First-principles data

NaCaBr$_{2}$Cl (space group Cmcm, no. 63) by r²SCAN+SOC => magnitude of the valence-band spin splitting 0.00 meV, valence-band linear Rashba/Dresselhaus spin-splitting coefficient 0.00 eV Å, spin-splitting energy ΔE (CB) 0.00 meV, spin-splitting coefficient α for conduction electrons 0.00 eV Å
BiTaO4 (space group C2/c) by r²SCAN+SOC => magnitude of the valence-band spin splitting 0.00 meV, valence-band linear Rashba/Dresselhaus spin-splitting coefficient 0.00 eV Å, spin-splitting energy ΔE (CB) 0.00 meV, spin-splitting coefficient α for conduction electrons 0.00 eV Å
RbBaPaSe$_{4}$ (space group I4mm, no. 107) by r²SCAN+SOC => magnitude of the valence-band spin splitting 0.00 meV, valence-band linear Rashba/Dresselhaus spin-splitting coefficient 0.05 eV Å, spin-splitting energy ΔE (CB) 0.00 meV
Ba$_{5}$In$_{2}$P$_{6}$ (space group Pbam, no. 55) by r²SCAN+SOC => magnitude of the valence-band spin splitting 0.00 meV, valence-band linear Rashba/Dresselhaus spin-splitting coefficient 0.00 eV Å, spin-splitting energy ΔE (CB) 0.00 meV, spin-splitting coefficient α for conduction electrons 0.00 eV Å
Tl$_{2}$SiSe$_{2}$S (space group C2/m, no. 12) by r²SCAN+SOC => magnitude of the valence-band spin splitting 0.00 meV, valence-band linear Rashba/Dresselhaus spin-splitting coefficient 0.00 eV Å, spin-splitting energy ΔE (CB) 0.00 meV, spin-splitting coefficient α for conduction electrons 0.00 eV Å
La$_{5}$O$_{4}$(SeO$_{3}$)$_{2}$Cl$_{3}$ (space group C2/m, no. 12) by r²SCAN+SOC => magnitude of the valence-band spin splitting 0.00 meV, valence-band linear Rashba/Dresselhaus spin-splitting coefficient 0.00 eV Å, spin-splitting energy ΔE (CB) 0.00 meV, spin-splitting coefficient α for conduction electrons 0.00 eV Å
double perovskite LiBa$_{2}$ReO$_{6}$ (space group Fm$\bar{3}$m, no. 225) by r²SCAN+SOC => magnitude of the valence-band spin splitting 0.00 meV, valence-band linear Rashba/Dresselhaus spin-splitting coefficient 0.00 eV Å, spin-splitting energy ΔE (CB) 0.00 meV, spin-splitting coefficient α for conduction electrons 0.00 eV Å
YScSi$_{4}$CN$_{6}$ (space group P6$_{3}$mc, no. 186) by r²SCAN+SOC => magnitude of the valence-band spin splitting 0.00 meV, spin-splitting energy ΔE (CB) 19 meV